With PBEsol ΔSCF on r2SCAN geometries, we obtain for the N$_{\mathrm{C}}$–Cl$_{\mathrm{C}}$ center in 4H-SiC (4H polytype, charge 0, on the C site with 4 Si at 1.88 to 1.90 Å, atom: Cl with 4 Si at 2.18 to 2.69 Å and 1 N at 2.80 Å, part of the defect) (remark: such values missed their lab check, which had only other elements) a Cl 2p core-level shift with respect to Cl_C in the +3 charge state of -2.05 eV.

Calculations on Cl on O's site next to interstitial F in monoclinic ZrO2 (space group P21/c) (charge 0, on the O site with 3 Zr at 2.05 to 2.16 Å, atom: Cl with 4 Zr at 2.48 to 2.90 Å, 1 F at 2.54 Å and 9 O at 2.55 to 3.02 Å, part of the defect) with PBEsol ΔSCF on r2SCAN geometries (remark: such values missed their lab check, which had only other elements) yield a Cl 2p core-level shift with respect to Cl_O in the +1 charge state of -0.48 eV.